DFT results

crystal; space group; system; expt.; theory; remark; calculated band gap [eV]
OsGe; P213; -; -; GW (G0W0 from PBEsol); -; 0.64
ScAuAg; P4/nmm; (100) slab, 7.0 Å thick; -; DFT-HSE06; -; 0.00
PdTl2; I4/mcm; (101) surface, 6.5 Å film; bulk PdTl2 (C16, I4/mcm): band gap = 0 eV (a metal, no gap); DFT-PBEsol; -; 0.00
Si6Ge5C; P31m; -; -; DFT-HSE06; -; 0.73
Ti3Ni2Pt2Bi4; C2; -; -; DFT-r2SCAN; -; 0.52
RbLi2BiCl6; R-3; (11-20) slab, 9.9 Å thick; -; EV93; doubtful: the cell's symmetry or starting geometry may have kept it from a lower structure; 3.47
Zn6S5Se; R3; -; -; SOGGA11-X; -; 5.06
W4Ni3; Cm; (010) slab, 5.3 Å thick; -; DFT-HSE06; -; 0.00
α-dicobalt silicide; -; (110) slab, 7.3 Å thick; bulk Co2Si (Pnma): band gap = 0 eV (metallic, no gap); DFT-HSE06; -; 0.00
HfTaSe2Te2; P2/m; sheet, 1 layer; -; HSEsol; -; 0.00
ordered Zr0.75Ti0.25Te2; R-3m; 2D slab, 3L; -; HSE12s; -; 0.00
Rb2TiF5; Immm; (010) slab, 12.6 Å thick; -; DFT-HSE06; doubtful; 1.15